We ran r²SCAN on RbTiO(PO4) (Pna21) and found that its avg. Bader charge (Rb) is 0.89 e, its avg. Bader charge (Ti) is 2.39 e, its avg. Bader charge (P) is 3.88 e and its avg. Bader charge (O) is -1.43 e.
When Fe1 Ga12 U4 (Im-3m) is calculated with r²SCAN, the avg. Bader charge (U) is 1.24 e, the avg. Bader charge (Fe) is -0.06 e and the avg. Bader charge (Ga) is -0.41 e.
When C2 Sc9 Sn3 (P-3m1) is calculated with r²SCAN, the avg. Bader charge (Sc) is 1.34 e, the avg. Bader charge (Sn) is -2.31 e and the avg. Bader charge (C) is -2.39 e.
We ran r²SCAN on Al2 La13 (P-1) and found that its avg. Bader charge (La) is 0.25 e and its avg. Bader charge (Al) is -1.63 e.
When Ga1 N3 O1 Sr4 (Pbca) is calculated with r²SCAN, the avg. Bader charge (Sr) is 1.46 e, the avg. Bader charge (Ga) is 1.19 e, the avg. Bader charge (O) is -1.55 e and the avg. Bader charge (N) is -1.83 e.
We ran r2SCAN+U on Mn2InGaO6 (R3) and found that its avg. Bader charge (Mn) is 1.79 e, its avg. Bader charge (In) is 1.95 e, its avg. Bader charge (Ga) is 2.00 e and its avg. Bader charge (O) is -1.25 e.
When Mg6CoVO8 (P4/mmm) is calculated with r2SCAN+U, the avg. Bader charge (Mg) is 1.75 e, the avg. Bader charge (Co) is 1.31 e, the avg. Bader charge (V) is 1.46 e and the avg. Bader charge (O) is -1.66 e.
We ran r²SCAN on Fe2 Sc1 Si2 (I4/mmm) and found that its avg. Bader charge (Sc) is 1.58 e, its avg. Bader charge (Fe) is 0.02 e and its avg. Bader charge (Si) is -0.82 e.
We ran r²SCAN on Rh3In3Ga (R-3m) and found that its avg. Bader charge (Rh) is -0.75 e, its avg. Bader charge (In) is 0.61 e and its avg. Bader charge (Ga) is 0.41 e.
We ran r2SCAN+U+rVV10 on Cl3 Co1 F4 (P-1) and found that its avg. Bader charge (Co) is 2.01 e, its avg. Bader charge (Cl) is 0.22 e and its avg. Bader charge (F) is -0.67 e.
When As4 Hf1 Ni3 Pd1 Ti1 Zr1 (Pm) is calculated with r²SCAN, the avg. Bader charge (Hf) is 1.66 e, the avg. Bader charge (Zr) is 1.66 e, the avg. Bader charge (Ti) is 1.44 e, the avg. Bader charge (Ni) is -0.19 e, the avg. Bader charge (Pd) is -0.62 e and the avg. Bader charge (As) is -0.89 e.
When Cr8 W1 (I4/mmm) is calculated with r²SCAN, the avg. Bader charge (W) is -0.63 e and the avg. Bader charge (Cr) is 0.08 e.
We ran r²SCAN on Au9 Ba1 Pd3 (C2/m) and found that its avg. Bader charge (Ba) is 1.40 e, its avg. Bader charge (Pd) is -0.02 e and its avg. Bader charge (Au) is -0.15 e.
When Mg3 Pt4 Zr1 (Pmma) is calculated with r²SCAN, the avg. Bader charge (Mg) is 1.62 e, the avg. Bader charge (Zr) is 1.81 e and the avg. Bader charge (Pt) is -1.67 e.
When Ca2 In6 Pt1 (P-3m1) is calculated with r²SCAN, the avg. Bader charge (Ca) is 1.37 e, the avg. Bader charge (Pt) is -1.35 e and the avg. Bader charge (In) is -0.23 e.
We ran r2SCAN+U on Ni2Co(PO4)2 (P21) and found that its avg. Bader charge (Ni) is 1.40 e, its avg. Bader charge (Co) is 1.48 e, its avg. Bader charge (P) is 3.85 e and its avg. Bader charge (O) is -1.50 e.